{"compound": "Ba2ZrF8", "space_group": "Pnma", "method": "DFT (r2SCAN)", "energy spacing of the two uppermost valence bands [eV]": 0.00}
{"compound": "Ba6Te5S", "space_group": "C2/m", "method": "r2SCAN+rVV10", "convex hull distance ΔE_hull [meV/atom]": 23, "energy of cohesion [eV atom⁻¹]": 4.56, "calculated density [g/cm³]": 5.00, "formation energy per atom including spin-orbit coupling [eV atom⁻¹]": -2.142}
{"compound": "F4O2Rb2Re", "space_group": "No. 36", "method": "r2SCAN shifted to the HSE06 gap", "refractive index in the long-wavelength limit": 1.67, "electronic contribution to the dielectric constant": 2.79, "index of refraction n for 589 nm light": 1.73, "long-wavelength Δn": 0.239, "Δn(589 nm)": 0.345, "E_onset (direct absorption, α = 1/μm) [eV]": 2.37}
{"compound": "calcium hafnium oxide (CaHfO3)", "space_group": "No. 127", "method": "DFT (r2SCAN)", "conduction-band effective mass [m_e]": 0.56}
{"compound": "Nb2NpO8", "space_group": "No. 12", "method": "r2SCAN shifted to the HSE06 gap", "refractive index in the long-wavelength limit": 2.18, "electronic contribution to the dielectric constant": 4.75, "index of refraction n for 589 nm light": 2.23, "long-wavelength Δn": 0.164, "Δn(589 nm)": 0.165, "Abbe no.": 33}
{"compound": "CaFeOS", "space_group": "No. 186", "method": "DFT (r2SCAN)", "average Bader volume of Ca [Å³]": 12.6, "average Bader volume of Fe [Å³]": 12.6, "average Bader volume of O [Å³]": 16.8, "average Bader volume of S [Å³]": 26.0}
{"compound": "Cu2Mo3Se4", "space_group": "P-1", "method": "DFT (r2SCAN)", "intraband plasma frequency [eV]": 0.99, "root-mean-square Fermi velocity [×10⁵ m/s]": 1.32, "resistivity–mean free path product (ρλ) [×10⁻¹⁶ Ω m²]": 81.2, "minimum plasma energy ħω_p [eV]": 0.65, "maximum Drude plasma frequency [eV]": 1.37, "ρ_0λ along the best axis [×10⁻¹⁶ Ω m²]": 52.9}
{"compound": "Li6Mn2O7", "space_group": "No. 2", "method": "r2SCAN+U", "mean Mn spin magnetic moment including the spin polarization it induces [Bohr magnetons]": 3}
{"compound": "VMnIrAl", "space_group": "F-43m", "method": "DFT (r2SCAN)", "volume-normalized absorption cross section of a small nanosphere in water (400–700 nm) [μm²/μm³]": 6.3, "volume-normalized absorption cross section of a small nanosphere in water (700–1350 nm) [μm²/μm³]": 0.85}
{"compound": "monoclinic Dy2O3", "space_group": "C2/m", "method": "DFT (r2SCAN)", "C46 [GPa]": 7.7}
{"compound": "Al2F9Tl3", "space_group": "No. 167", "method": "DFT (r2SCAN)", "average Bader volume of Tl [Å³]": 27.5, "average Bader volume of Al [Å³]": 3.1, "average Bader volume of F [Å³]": 14.2}
{"compound": "F6GaRbSr", "space_group": "No. 149", "method": "DFT (r2SCAN)", "formation energy [eV atom⁻¹]": -3.36}
{"compound": "Na3CmV2O8", "space_group": "No. 14", "method": "DFT (r2SCAN)", "net magnetic moment [μB per formula unit]": 0.00}
{"compound": "ScNiPtGa", "space_group": "P-3m1", "method": "DFT (r2SCAN)", "reflectance (λ = 450 nm) [%]": 45, "reflectance (λ = 550 nm) [%]": 50, "reflectance (λ = 633 nm) [%]": 57, "reflectance (λ = 650 nm) [%]": 57}
{"compound": "In3Na3S8Te", "space_group": "No. 166", "method": "DFT (r2SCAN)", "d_NN(In–S) [angstrom]": 2.64, "d_NN(Te–S) [angstrom]": 2.68, "d_NN(Na–S) [angstrom]": 2.89}
{"compound": "kappa-phase Hf9Mo4Si", "method": "DFT (r2SCAN)", "shear elastic modulus [GPa]": 63.0, "Young's modulus E [GPa]": 165, "Poisson coefficient": 0.31, "calculated density [g/cm³]": 12, "bulk modulus B [GPa]": 144, "universal anisotropy index (5G_V/G_R + K_V/K_R − 6)": 0.12}
{"compound": "BiP3Se2Y6", "space_group": "No. 12", "method": "DFT (r2SCAN)", "ρλ along the worst axis [×10⁻¹⁶ Ω m²]": 30.5}
{"compound": "Bi2Sc5", "space_group": "No. 63", "method": "DFT (r2SCAN)", "Sc 3d contribution to N(E_F) in states per eV per Sc atom": 1.06, "Bi 6s contribution to N(E_F) in states per eV per Bi atom": 0.005, "Bi 6p contribution to N(E_F) in states per eV per Bi atom": 0.068}
{"compound": "Cd3Se2Te", "space_group": "No. 43", "method": "r2SCAN+rVV10 shifted to the HSE06 gap", "refractive index in the long-wavelength limit": 2.57, "electronic contribution to the dielectric constant": 6.60, "index of refraction n for 589 nm light": 2.78, "long-wavelength Δn": 0.003, "Δn(589 nm)": 0.012, "E_onset (direct absorption, α = 1/μm) [eV]": 1.49}
{"compound": "LiS4Y3", "space_group": "No. 221", "method": "DFT (r2SCAN)", "formation energy [eV atom⁻¹]": -2.23}
{"compound": "IrRhTi", "space_group": "No. 194", "method": "DFT (r2SCAN)", "DOS at E_F with SOC [per eV per atom]": 0.46, "cohesive energy per atom with spin-orbit coupling (SOC) [eV atom⁻¹]": 6.21}
{"compound": "Li3Cu2PtO6", "space_group": "C2/m", "method": "DFT (r2SCAN)", "Cu-projected spin moment magnitude from a calculation with spin-orbit coupling [Bohr magnetons]": 0.83, "O-projected spin moment magnitude from a calculation with spin-orbit coupling [Bohr magnetons]": 0.20, "net spin moment μ_S from a spin-orbit calculation [μB per formula unit]": 2.99}
{"compound": "Co4Ge10Tm5", "space_group": "No. 127", "method": "DFT (r2SCAN)", "average QTAIM charge of Tm [e]": 1.60, "average QTAIM charge of Co [e]": -0.53, "average QTAIM charge of Ge [e]": -0.59}
{"compound": "Ba3Ga3Zn2", "space_group": "No. 63", "method": "DFT (r2SCAN)", "intraband plasma frequency [eV]": 2.74, "root-mean-square Fermi velocity [×10⁵ m/s]": 3.84, "resistivity–mean free path product (ρλ) [×10⁻¹⁶ Ω m²]": 27.2, "minimum plasma energy ħω_p [eV]": 1.92, "maximum Drude plasma frequency [eV]": 3.51, "ρ_0λ along the best axis [×10⁻¹⁶ Ω m²]": 17.7}